hybrid DFT (HSE06) predicts that silver replacing hafnium (Ag_Hf) in monoclinic HfO2 (M_tot = 1 μ_B at q = -2, M_tot = 0 μ_B at q = -3) (remark: such energies were too low in their lab check) has a vertical emission energy if radiative (electron capture at charge -2) of 1.47 eV and a vertical photoionization energy (electron release from charge -3) of 3.85 eV.

r²SCAN+rVV10 predicts that Mn adatom on freestanding h-BN monolayer with one missing hexagonal ring (six atoms) (where the adatom comes to rest) (remark: this method missed its lab check) has a distance from the sheet's mid-plane of 0.00 Å.